Calculated properties

Calculations on ruthenium impurity at the CSL Σ5 (310)[001] symmetric tilt boundary in fcc iridium (solute concentration at the boundary of 1 atom/0.94 nm²) with RPBE (remark: the same calculation in r2SCAN missed its lab check) yield an E$_{seg}$,min (from a bulk Ir substitutional site, negative if bound) of -0.06 eV.